Calculated properties

rev-vdW-DF2 gives Ta(HBr)(NH)Br* decomposition to Ta(NH)Br* and HBr* over the N-terminated (10-11) facet of epsilon-TaN (remark: the saddle is mainly another motion than the bond's breaking; further bonds break past the saddle) a d<sub>TS</sub>(Ta-Br), breaking bond of 3.55 Å, an imaginary frequency of the transition state (magnitude, rigid slab) of 67 1/cm, a Bader charge on the adsorbate in the transition state (net) of -0.13 e and a ΔZPE‡ (forward) of -0.01 eV.